According to HSE06 hybrid DFT, intermetallic SrRu3Ga2 in P6/mmm (remark: doubtful) has a softest optical mode frequency at q = 0 (negative if unstable) of 77.57 cm^-1.
At the r2SCAN+rVV10 level, PtAsS in Pmn2_1 shows an electronic DOS in a window of about ±0.2 eV centered on the Fermi energy of 0.564 states/eV per atom.